| formula | space group | system | theory | remark | result |
|---|---|---|---|---|---|
| bare monoclinic WO3(001) | - | ordered monolayer of the phosphonic acid C6H7O3P (R-PO(OH)2 → RPO3H* + H*, R = phenyl, H* on a surface anion), 1.84 molecules per nm², 1 per cell | rev-vdW-DF2 | this kind of calculation missed its lab check; such changes were mostly too negative; protons moved, so the layer isn't quite the equation's product | coating-induced vacuum level shift without band bending -1.24 eV |
| Rh₆₅B₃₅ (amorphous) | - | rapidly cooled from the liquid state | DFT-PBEsol | not fully relaxed; a learned potential made the glass | typical dNN(B–B) 2.67 Å; typical separation between each B atom and its closest Rh atom 2.08 Å; typical dNN(Rh–Rh) 2.63 Å |
| Zr(NMe2)4 adsorbed on amorphous Al2O3 with 7.2 F per nm² | - | coverage 0.45 per nm², intact | rev-vdW-DF2//r²SCAN+rVV10 | not checked against measurements; one small patch, and a learned potential made the glass; the surface is metastable, as it has a lower form; a bond of the surface opens | adsorption energy E_ads (negative = exothermic) -2.78 eV |
| scandium trialuminide | Pm3̄m, #221 | free-standing (110) nanofilm (thickness 0.72 nm), 5 atomic layers, Al-terminated on both sides, ordered N adlayer of 4.2 atoms/nm² on the top surface, T = 300 K, transport along [11̄0] | PBEsol on rescaled r²SCAN geometries | not checked against measurements | Sharvin conductance per unit width with EF shifted by -0.2 eV 3.26 G₀/nm; Sharvin conductance per unit width with EF shifted by -0.1 eV 3.66 G₀/nm; Sharvin conductance per unit width with EF shifted by +0.1 eV 3.35 G₀/nm; Sharvin conductance per unit width with EF shifted by +0.2 eV 3.24 G₀/nm |
| gaseous CoBr(CO)2⁺ | - | quartet, cation of: bromodicarbonylcobalt | ωB97X-D3(BJ) | - | distance between Co and Br 2.205 Å; distance from central Co to ligand C 2.081 Å; minimum Br-Co-C angle 117 degrees; maximum Br-Co-C angle 118 degrees; C–Co–C valence angle 117 degrees |
| gas-phase dissociation TeH(SMe)⁺ → TeH⁺ + SMe | - | - | ωB97M-V//ωB97X-D3(BJ) | not checked against measurements | reaction energy for dissociation at 0 K 2.98 eV |
| hydrogenated amorphous silicon carbonitride (SiCN:H) with 39% H (modelled as Si36N22C28H54) | - | reaction Si-C + H2S → Si-SH + H-C of one molecule with one Si-C bond, lowest found in a search over such bonds | rev-vdW-DF2 on r²SCAN+rVV10 geometries | barely checked against measurements; the glass is a bond-switching model; probably about 0.2 eV too low, to judge by coupled cluster on molecules; a higher saddle may lie on the way | saddle-point energy (isolated molecule + pristine glass taken as zero) 0.61 eV |
| gaseous ReCl5 | - | name: rhenium pentachloride | ωB97M-V//ωB97X-D3(BJ) | - | ground-state 2S + 1 value 3 |
| NbReSi | P6̄2m, #189 | DFT-r2SCAN optimised crystal structure | r²SCAN + spin-orbit coupling | - | average Fermi velocity 2.77 ×10⁵ m/s |
| 4H-polytype SiC, (0001̄) surface with bilayer steps, remaining dangling bonds terminated by H | - | reaction AlCl3(g) → AlCl2* + Cl* (dissociative adsorption; AlCl2 goes to the Si atom and Cl to the C atom) at an atom of a step's edge and a top atom bonded to it (bare Si and bare C), 2.62 nm² surface cell | transition-state theory on r²SCAN+rVV10 | this method missed its lab check on barriers | log10(rate/s⁻¹) per free site from the gas at 1 Torr, 1350 °C 3.0; log10(rate/s⁻¹) per free site from the gas at 1 Torr, 1600 °C 3.0; log10(k/s⁻¹) from the adsorbed state at 1100 °C 3.0; log10(k/s⁻¹) from the adsorbed state at 1350 °C 4.7; log10(k/s⁻¹) from the adsorbed state at 1600 °C 5.9 |
| Al3Ir | P63/mmc | off-center O on Al's site, the 2b Al site | DFT-r2SCAN | the lattice has imaginary phonons in one or more functionals | defect relaxation volume (192-site supercell) 2.3 Å³; minimum interatomic distance between the defect atom and Al 1.78 Å; off-centre displacement of the O defect atom from its site 1.36 Å; Bader charge on the O point-defect atom -1.57 e |
| Ge(100) slab with H surface coverage of 12.5 atoms per square nanometre, built from the bare p(2×2) surface with buckled dimers | - | removal of one surface atom as GeH3(g), 1.28 nm² surface cell | RPBE//r²SCAN+rVV10 | not checked against measurements; a rebuilt layer, which a real surface needn't reach; an upper bound | E_removal (easiest site found, any ligands from the surface) 2.17 eV |